DFT results

[PET-MAD-S 1.6+D3(BJ) (machine-learned potential)] MgCdHgS3 in Cm: formation energy = -0.94 eV/atom
[rVV10] CaOCl in C2/m: formation energy = -2.41 eV/atom
[DFT-LDA] kesterite-type Ag2ZnGeSe4: formation energy = -0.27 eV/atom
[PET-OMAD-S (machine-learned potential)] PdAgZn2 in Fm-3m: formation energy = -0.31 eV/atom
[WC] TiIrCuAl6 in P4mm (remark: doubtful: it includes the strain energy of another functional's geometry): formation energy = -0.25 eV/atom
[r2SCAN meta-GGA] CaGa3Al in I4mm: formation energy = -0.38 eV/atom
[PET-OMAD-S (machine-learned potential)] LaAu4Zn in F-43m: formation energy = -0.40 eV/atom
[DFT-LDA] Cd4S3Te in R3m (remark: doubtful: it includes the strain energy of another functional's geometry): formation energy = -0.54 eV/atom
[r2SCAN+rVV10] Li2CrO2 in P-3m1 (remark: not the ground state): formation energy = -1.76 eV/atom
[vdW-DF-cx] LiYPtSn in F-43m: formation energy = -0.94 eV/atom
[r2SCAN meta-GGA] K2SCl4Br2 in I4/m: formation energy = -1.11 eV/atom
[r2SCAN meta-GGA] AlVO4 in F-43m: formation energy = -2.86 eV/atom